DFT results

Crystal	System	Functional	Remark	Result
Cu-doped Σ13 (431)[-111] symmetric tilt grain boundary of bcc Mo	substitutional (Mo replaced), solute loading 3.95 atoms per nm²	r2SCAN + Landauer transport	this method missed its lab check on pure metals' clean boundaries; may not be converged	specific resistance added to the clean boundary's 0.053 fΩ m²; specific resistance 0.863 fΩ m²; mean electron reflection probability 50.5 %; Landauer conductance per area 0.5851 ×10¹⁵ S/m²
C_i at the asymmetric 22° GB (10 -9 -1 7)/(5 -11 6 7), hcp Ru	number 96 of 101 candidate sites, most stable first, ranked by a machine-learned force field, solute areal density 0.84 nm⁻²	PBEsol + Landauer transport	the same calculation in r2SCAN missed its lab check on pure metals' clean boundaries	specific resistance added to the clean boundary's 0.054 fΩ m²; specific resistance 0.722 fΩ m²; mean electron reflection probability (incident from the (10 -9 -1 7) grain) 52.7 %; mean electron reflection probability (incident from the (5 -11 6 7) grain) 53.9 %; Landauer conductance per area 0.7382 ×10¹⁵ S/m²
Ag at the Σ11 (332)[1-10] symmetric tilt grain boundary in fcc Cu	substitutional (Cu replaced), solute loading 0.83 atoms per nm²	r2SCAN + Landauer transport	this method missed its lab check on pure metals' clean boundaries; may not be converged	specific resistance added to the clean boundary's 0.003 fΩ m²; specific resistance 0.185 fΩ m²; mean electron reflection probability 17.2 %; Landauer conductance per area 0.9289 ×10¹⁵ S/m²
Σ9 (221)[1-10] symmetric tilt grain boundary in CsCl-type RuAl doped with interstitial hydrogen	number of solute atoms per unit GB area = 3.75 nm⁻²	r2SCAN + Landauer transport	this method missed its lab check on pure metals' clean boundaries; may not be converged	specific resistance added to the clean boundary's 0.121 fΩ m²; specific resistance 0.971 fΩ m²; mean electron reflection probability 57.3 %; Landauer conductance per area 0.5894 ×10¹⁵ S/m²
P substituting for Ni at the Σ3 (111)[1-10] symmetric tilt grain boundary in CsCl-type NiAl	3.52 solute atoms per nm²	r2SCAN + Landauer transport	this method missed its lab check on pure metals' clean boundaries; may not be converged	specific resistance added to the clean boundary's 0.456 fΩ m²; specific resistance 1.16 fΩ m²; mean electron reflection probability 55.6 %; Landauer conductance per area 0.4808 ×10¹⁵ S/m²